Simulation summary

cubic diamond (carbon), oxygen substitutional next to a germanium substitutional (O_C–Ge_C), +1 charge state, S = 1/2, symmetry close to Cs by HSE => integrated spin density summed over all C sites 0.90 electrons, integrated spin density summed over all Ge sites 0.01 electrons, integrated spin density summed over all O sites 0.09 electrons